Compound  Theory  Work per unit area to rigidly separate the interface [J m⁻²]  Vertical separation dz at the interface [Å]  Work function Φ of the contact [eV]  Change in vacuum level upon adsorption of the 2D material [eV]
single-layer MoTe2 on a Rh(100) electrode  r2SCAN+rVV10  1.86  2.35  5.20  -0.799